First-principles data

When an O atom (bonded to 1 In, 1 Ga and 1 Zn; 3.66 Å from the defect) at an O vacancy holding one H (charge +1; as H on metal; the missing O was bonded to 2 In, 1 Ga and 1 Zn; nearest metals Ga at 1.6 Å, Zn at 2.0 Å, In at 2.2 Å, In at 2.6 Å and Zn at 3.3 Å) in a-InGaZnO4 (cooling rate 3 K/ps) is calculated with r2SCAN meta-GGA (remark: not checked against measurements; a learned potential made the glass; without the cell's charged background, about 0.2 eV higher per unit of positive charge; with the core hole its sign may differ), the O 1s binding energy shift in the initial-state approximation, relative to the O mean in the pristine film is 0.01 eV and the ΔE_B(O 1s, initial state) with respect to the same site in the defect-free cell is -0.11 eV. When an O atom (bonded to 3 Ga; 3.84 Å from the defect) at interstitial H (charge -1; as a hydroxyl; nearest metals Ga at 2.4 Å, Ga at 2.4 Å, Ga at 2.8 Å, Ga at 3.2 Å and Ga at 3.4 Å) in amorphous Ga2O3 is calculated with r2SCAN meta-GGA (remark: not checked against measurements; a learned potential made the glass; metals trap two of the electrons, and in HSE06 such forms are almost never as stable as charge +1; includes a lasting rearrangement of the glass; without the cell's charged background, about 0.2 eV higher per unit of positive charge; with the core hole its sign may differ), the O 1s binding energy shift in the initial-state approximation, relative to the O mean in the pristine film is 0.32 eV and the ΔE_B(O 1s, initial state) with respect to the same site in the defect-free cell is 0.23 eV. We ran r2SCAN meta-GGA on an O atom (bonded to 2 In and 1 Ga; to 1 In, 1 Ga and 1 Zn without the defect; 3.71 Å from the defect) at interstitial H (charge +1; as a hydroxyl; nearest metals Zn at 2.4 Å, In at 2.5 Å, Ga at 2.6 Å, Ga at 2.9 Å and In at 2.9 Å) in a-In–Ga–Zn–O with cation ratio In:Ga:Zn = 3:1:2 (remark: not checked against measurements; a learned potential made the glass; includes a lasting rearrangement of the glass; without the cell's charged background, about 0.2 eV higher per unit of positive charge; with the core hole its sign may differ) and found that its O 1s binding energy shift in the initial-state approximation, relative to the O mean in the pristine film is -0.19 eV and its ΔE_B(O 1s, initial state) with respect to the same site in the defect-free cell is 0.10 eV. When an O atom (bonded to 3 In and 1 Zn; 3.57 Å from the defect) at interstitial H (charge +1; as a hydroxyl; nearest metals In at 2.7 Å, Ga at 2.7 Å, In at 2.7 Å, In at 2.8 Å and In at 2.9 Å) in a-In–Ga–Zn–O with cation ratio In:Ga:Zn = 4:1:1 is calculated with r2SCAN meta-GGA (remark: not checked against measurements; a learned potential made the glass; without the cell's charged background, about 0.2 eV higher per unit of positive charge; with the core hole its sign may differ), the O 1s binding energy shift in the initial-state approximation, relative to the O mean in the pristine film is 0.15 eV and the ΔE_B(O 1s, initial state) with respect to the same site in the defect-free cell is 0.13 eV. When an O atom (bonded to 2 Ga and 1 Zn; 3.13 Å from the defect) at an O vacancy holding one H (charge -1; as H on metal; the missing O was bonded to 2 In and 1 Ga; nearest metals Ga at 1.8 Å, In at 1.8 Å, In at 2.0 Å, Ga at 3.2 Å and Ga at 3.2 Å) in a-In–Ga–Zn–O with cation ratio In:Ga:Zn = 1:3:2 is calculated with r2SCAN meta-GGA (remark: not checked against measurements; a learned potential made the glass; it may ionize in a larger cell; metals trap two of the electrons, and in HSE06 such forms are almost never as stable as charge +1; without the cell's charged background, about 0.2 eV higher per unit of positive charge; with the core hole its sign may differ), the O 1s binding energy shift in the initial-state approximation, relative to the O mean in the pristine film is 0.33 eV and the ΔE_B(O 1s, initial state) with respect to the same site in the defect-free cell is -0.02 eV. When an O atom (bonded to 1 In and 2 Ga; 3.08 Å from the defect) at an O vacancy (charge 0; the missing O was bonded to 4 Ga; nearest metals Ga at 1.3 Å, Ga at 1.6 Å, Ga at 2.3 Å, Ga at 2.3 Å and Ga at 3.4 Å) in amorphous oxide of In and Ga in the atomic ratio 1:5 is calculated with r2SCAN meta-GGA (remark: not checked against measurements; a learned potential made the glass; with the core hole its sign may differ), the O 1s binding energy shift in the initial-state approximation, relative to the O mean in the pristine film is -0.18 eV and the ΔE_B(O 1s, initial state) with respect to the same site in the defect-free cell is 0.10 eV. When an O atom (bonded to 4 In; 3.25 Å from the defect) at an O vacancy holding two H (charge 0; as two H on metals; the missing O was bonded to 4 In; nearest metals In at 2.0 Å, In at 2.2 Å, In at 2.3 Å, In at 2.6 Å and In at 3.7 Å) in amorphous-phase In2O3 is calculated with r2SCAN meta-GGA (remark: not checked against measurements; a learned potential made the glass; with the core hole its sign may differ), the O 1s binding energy shift in the initial-state approximation, relative to the O mean in the pristine film is 0.09 eV and the ΔE_B(O 1s, initial state) with respect to the same site in the defect-free cell is 0.06 eV. When an O atom (bonded to 1 In and 2 Ga; 2.89 Å from the defect) at an O vacancy holding one H (charge -1; as H on metal; the missing O was bonded to 2 In and 2 Ga; nearest metals Ga at 1.9 Å, Ga at 2.4 Å, In at 2.5 Å, In at 2.6 Å and In at 2.7 Å) in amorphous oxide of In and Ga in the atomic ratio 1:2 is calculated with r2SCAN meta-GGA (remark: not checked against measurements; a learned potential made the glass; metals trap two of the electrons, and in HSE06 such forms are almost never as stable as charge +1; without the cell's charged background, about 0.2 eV higher per unit of positive charge; with the core hole its sign may differ), the O 1s binding energy shift in the initial-state approximation, relative to the O mean in the pristine film is 0.51 eV and the ΔE_B(O 1s, initial state) with respect to the same site in the defect-free cell is 0.00 eV. When an O atom (bonded to 3 In and 1 Zn; to 2 In, 1 Ga and 1 Zn without the defect; 3.37 Å from the defect) at interstitial H (charge +1; as a hydroxyl; nearest metals Zn at 2.4 Å, Zn at 2.4 Å, In at 2.7 Å, In at 2.8 Å and In at 2.8 Å) in a-In–Ga–Zn–O with cation ratio In:Ga:Zn = 2:1:3 is calculated with r2SCAN meta-GGA (remark: not checked against measurements; a learned potential made the glass; without the cell's charged background, about 0.2 eV higher per unit of positive charge; with the core hole its sign may differ), the O 1s binding energy shift in the initial-state approximation, relative to the O mean in the pristine film is -0.02 eV and the ΔE_B(O 1s, initial state) with respect to the same site in the defect-free cell is 0.24 eV. When an O atom (bonded to 3 In and 1 Zn; 3.92 Å from the defect) at an O vacancy holding one H (charge +1; as H on metal; the missing O was bonded to 1 In and 3 Zn; nearest metals Zn at 1.9 Å, Zn at 2.0 Å, Zn at 2.2 Å, In at 2.4 Å and Zn at 3.0 Å) in amorphous In-Zn oxide (In:Zn = 1:1) is calculated with r2SCAN meta-GGA (remark: not checked against measurements; a learned potential made the glass; without the cell's charged background, about 0.2 eV higher per unit of positive charge; with the core hole its sign may differ), the O 1s binding energy shift in the initial-state approximation, relative to the O mean in the pristine film is -0.51 eV and the ΔE_B(O 1s, initial state) with respect to the same site in the defect-free cell is -0.06 eV. We ran r2SCAN meta-GGA on an O atom (bonded to 1 In and 2 Ga; to 2 In and 2 Ga without the defect; 3.35 Å from the defect) at interstitial H (charge +1; as a hydroxyl; nearest metals In at 2.7 Å, In at 2.7 Å, Ga at 2.8 Å, In at 2.8 Å and In at 2.9 Å) in amorphous In-Ga oxide (In:Ga = 1:1) (remark: not checked against measurements; a learned potential made the glass; includes a lasting rearrangement of the glass; without the cell's charged background, about 0.2 eV higher per unit of positive charge; with the core hole its sign may differ) and found that its O 1s binding energy shift in the initial-state approximation, relative to the O mean in the pristine film is -0.34 eV and its ΔE_B(O 1s, initial state) with respect to the same site in the defect-free cell is -0.20 eV. We ran r2SCAN meta-GGA on an O atom (bonded to 2 In and 1 Ga; 2.97 Å from the defect) at an O vacancy holding one H (charge -1; as H on metal; the missing O was bonded to 1 In, 1 Ga and 2 Zn; nearest metals Zn at 1.9 Å, Zn at 1.9 Å, In at 2.5 Å, Ga at 2.9 Å and In at 3.4 Å) in amorphous In-Ga-Zn oxide (In:Ga:Zn = 1:1:2) (remark: not checked against measurements; a learned potential made the glass; it may ionize in a larger cell; metals trap two of the electrons, and in HSE06 such forms are almost never as stable as charge +1; includes a lasting rearrangement of the glass; without the cell's charged background, about 0.2 eV higher per unit of positive charge; with the core hole its sign may differ) and found that its O 1s binding energy shift in the initial-state approximation, relative to the O mean in the pristine film is -0.65 eV and its ΔE_B(O 1s, initial state) with respect to the same site in the defect-free cell is 0.42 eV. We ran r2SCAN meta-GGA on an O atom (bonded to 4 In; 3.04 Å from the defect) at an O vacancy holding one H (charge -1; as H on metal; the missing O was bonded to 1 In, 1 Ga and 1 Zn; nearest metals Ga at 1.4 Å, In at 1.8 Å, Zn at 2.2 Å, In at 3.2 Å and Zn at 3.3 Å) in amorphous In-Ga-Zn oxide (In:Ga:Zn = 4:2:3) (remark: not checked against measurements; a learned potential made the glass; it may ionize in a larger cell; metals trap two of the electrons, and in HSE06 such forms are almost never as stable as charge +1; without the cell's charged background, about 0.2 eV higher per unit of positive charge; with the core hole its sign may differ) and found that its O 1s binding energy shift in the initial-state approximation, relative to the O mean in the pristine film is -0.53 eV and its ΔE_B(O 1s, initial state) with respect to the same site in the defect-free cell is 0.03 eV. We ran r2SCAN meta-GGA on an O atom (bonded to 4 In; 3.84 Å from the defect) at an O vacancy holding one H (charge +1; as H on metal; the missing O was bonded to 4 In; nearest metals In at 2.2 Å, In at 2.3 Å, In at 2.5 Å, In at 2.7 Å and Zn at 2.9 Å) in amorphous In-Zn oxide (In:Zn = 5:1) (remark: not checked against measurements; a learned potential made the glass; without the cell's charged background, about 0.2 eV higher per unit of positive charge; with the core hole its sign may differ) and found that its O 1s binding energy shift in the initial-state approximation, relative to the O mean in the pristine film is 0.20 eV and its ΔE_B(O 1s, initial state) with respect to the same site in the defect-free cell is 0.12 eV. We ran r2SCAN meta-GGA on an O atom (bonded to 3 In; 3.89 Å from the defect) at interstitial H (charge -1; as a hydroxyl; nearest metals In at 2.5 Å, In at 2.7 Å, In at 2.7 Å, In at 2.7 Å and In at 2.8 Å) in amorphous oxide of In and Ga in the atomic ratio 3:1 (remark: not checked against measurements; a learned potential made the glass; it may ionize in a larger cell; metals trap two of the electrons, and in HSE06 such forms are almost never as stable as charge +1; without the cell's charged background, about 0.2 eV higher per unit of positive charge; with the core hole its sign may differ) and found that its O 1s binding energy shift in the initial-state approximation, relative to the O mean in the pristine film is -0.07 eV and its ΔE_B(O 1s, initial state) with respect to the same site in the defect-free cell is 0.04 eV. When an O atom (neighbours Ga at 1.90 Å (which has 4 O), Zn at 1.94 Å (4 O), Zn at 1.98 Å (3 O), Zn at 2.05 Å (3 O); 3.17 Å from the defect) at an O vacancy (charge 0; the missing O was bonded to 4 Zn; nearest metals Zn at 1.5 Å, Zn at 1.8 Å, Zn at 1.9 Å, Zn at 3.2 Å and Zn at 3.3 Å) in amorphous In-Ga-Zn oxide (In:Ga:Zn = 1:1:4) is calculated with r2SCAN meta-GGA (remark: not checked against measurements; a learned potential made the glass; with the core hole its sign may differ), the O 1s binding energy shift in the initial-state approximation, relative to the O mean in the pristine film is 0.42 eV and the ΔE_B(O 1s, initial state) with respect to the same site in the defect-free cell is -0.30 eV. We ran r2SCAN meta-GGA on an O atom (bonded to 3 Ga; 2.60 Å from the defect) at an O vacancy holding one H (charge +1; as H on metal; the missing O was bonded to 2 Ga and 1 Zn; nearest metals Ga at 1.9 Å, Ga at 2.0 Å, Ga at 3.2 Å, Ga at 3.3 Å and Zn at 3.5 Å) in amorphous oxide of Ga and Zn in the atomic ratio 5:1 (remark: not checked against measurements; a learned potential made the glass; without the cell's charged background, about 0.2 eV higher per unit of positive charge; with the core hole its sign may differ) and found that its O 1s binding energy shift in the initial-state approximation, relative to the O mean in the pristine film is 0.94 eV and its ΔE_B(O 1s, initial state) with respect to the same site in the defect-free cell is 0.37 eV. We ran r2SCAN meta-GGA on an O atom (bonded to 1 In and 3 Zn; 2.61 Å from the defect) at an O vacancy holding two H (charge 0; as two H on metals; the missing O was bonded to 3 In and 1 Zn; nearest metals In at 2.0 Å, In at 2.5 Å, Zn at 2.5 Å, In at 2.7 Å and In at 2.8 Å) in amorphous In-Ga-Zn oxide (In:Ga:Zn = 5:1:3) (remark: not checked against measurements; a learned potential made the glass; includes a lasting rearrangement of the glass; with the core hole its sign may differ) and found that its O 1s binding energy shift in the initial-state approximation, relative to the O mean in the pristine film is 0.04 eV and its ΔE_B(O 1s, initial state) with respect to the same site in the defect-free cell is 0.14 eV. When an O atom (bonded to 2 Ga and 1 Zn; 3.84 Å from the defect) at interstitial H (charge -1; as H on metal; nearest metals Zn at 1.6 Å, Ga at 1.8 Å, Ga at 2.7 Å, Ga at 3.4 Å and Ga at 3.4 Å) in a-In–Ga–Zn–O with cation ratio In:Ga:Zn = 1:4:1 is calculated with r2SCAN meta-GGA (remark: not checked against measurements; a learned potential made the glass; usually not the lowest form at this charge; without the cell's charged background, about 0.2 eV higher per unit of positive charge; with the core hole its sign may differ), the O 1s binding energy shift in the initial-state approximation, relative to the O mean in the pristine film is -0.13 eV and the ΔE_B(O 1s, initial state) with respect to the same site in the defect-free cell is 0.00 eV. We ran r2SCAN meta-GGA on an O atom (bonded to 1 In, 1 Ga and 1 Zn; 2.51 Å from the defect) at interstitial H (charge +1; as a hydroxyl; nearest metals Zn at 2.3 Å, In at 2.5 Å, Zn at 2.6 Å, In at 2.6 Å and In at 2.8 Å) in a-In–Ga–Zn–O with cation ratio In:Ga:Zn = 2:2:1 (remark: not checked against measurements; a learned potential made the glass; without the cell's charged background, about 0.2 eV higher per unit of positive charge; with the core hole its sign may differ) and found that its O 1s binding energy shift in the initial-state approximation, relative to the O mean in the pristine film is -0.07 eV and its ΔE_B(O 1s, initial state) with respect to the same site in the defect-free cell is 0.02 eV. We ran r2SCAN meta-GGA on an O atom (bonded to 2 In and 1 Zn; 3.42 Å from the defect) at an O vacancy (charge 0; the missing O was bonded to 3 In; nearest metals In at 1.4 Å, In at 2.1 Å, In at 2.2 Å, In at 3.2 Å and In at 3.6 Å) in a-In–Ga–Zn–O with cation ratio In:Ga:Zn = 10:1:1 (remark: not checked against measurements; a learned potential made the glass; with the core hole its sign may differ) and found that its O 1s binding energy shift in the initial-state approximation, relative to the O mean in the pristine film is -0.63 eV and its ΔE_B(O 1s, initial state) with respect to the same site in the defect-free cell is -0.13 eV. When an O atom (bonded to 1 In, 2 Ga and 1 Zn; 3.74 Å from the defect) at an O vacancy holding two H (charge +2; as one H on metal and a hydroxyl; the missing O was bonded to 2 In and 1 Zn; nearest metals In at 1.9 Å, Zn at 2.3 Å, In at 2.6 Å, Ga at 2.9 Å and Ga at 3.3 Å) in a-In–Ga–Zn–O with cation ratio In:Ga:Zn = 3:2:1 is calculated with r2SCAN meta-GGA (remark: not checked against measurements; a learned potential made the glass; without the cell's charged background, about 0.2 eV higher per unit of positive charge; with the core hole its sign may differ), the O 1s binding energy shift in the initial-state approximation, relative to the O mean in the pristine film is 0.64 eV and the ΔE_B(O 1s, initial state) with respect to the same site in the defect-free cell is 0.11 eV. We ran r2SCAN meta-GGA on an O atom (bonded to 1 In and 3 Zn; 2.51 Å from the defect) at interstitial H (charge -1; as H on metal; nearest metals Zn at 1.7 Å, Zn at 1.9 Å, In at 2.5 Å, Zn at 2.6 Å and Zn at 2.7 Å) in amorphous In-Zn oxide (In:Zn = 1:5) (remark: not checked against measurements; a learned potential made the glass; usually not the lowest form at this charge; without the cell's charged background, about 0.2 eV higher per unit of positive charge; with the core hole its sign may differ) and found that its O 1s binding energy shift in the initial-state approximation, relative to the O mean in the pristine film is 0.19 eV and its ΔE_B(O 1s, initial state) with respect to the same site in the defect-free cell is -0.10 eV. When the model's only O atom bonded to four Ta in the amorphous Ta2O5 in a stack of TiN(001)/a-Ta2O5/TiN(001) stack is calculated with PBEsol on r2SCAN geometries (remark: atoms' shifts narrowly missed their lab check; one small model of the interface; the shift's zero is unsure by a few tenths of an eV), the initial-state O 1s binding-energy shift (relative to the mean line 3 to 5.5 Å from the metal in the amorphous Ta2O5) is 0.31 eV.